Calculated properties

CH3CH2OH adsorbed on the Mo(110) surface precovered with 3.6 × 10^14 PF3/cm², supercell area of 1.12 nm² / optB88-vdW//rev-vdW-DF2 (remark: the same calculation in rev-vdW-DF2 missed its lab check on clean surfaces) / adsorption energy (negative if bound) -1.40 eV / change in adsorption energy from the clean surface (positive if weaker) -0.44 eV